According to hybrid DFT (HSE06), interstitial B in BN (space group F-43m) (charge +2, spin 1/2, about C3v symmetry, nucleus: B with 3 N at 1.48 Å and 3 B at 1.72 Å, part of the defect and with the most spin) (remark: this charge is never the stable one) has a boron-11 quadrupole coupling constant (QCC) of -1.90 MHz, an EFG asymmetry parameter η of 0.00, a ∫(ρ↑ − ρ↓) dV over the atom's Voronoi cell of 0.517 electrons, a s-projected spin magnetization within the atom's PAW sphere of 0.029 electrons and a local p-channel spin population (PAW-sphere projection) of 0.385 electrons.